DFT results

GGA-PBEsol predicts that a Zr_Y center in YRh₃B (space group R3̄m) (1 in 7) has a lattice constant a of 5.857 Å, a lattice constant c of 7.170 Å, a mean distance from the doped site to its 12 nearest neighbours of 2.866 Å and a change in volume per atom of -0.604 %.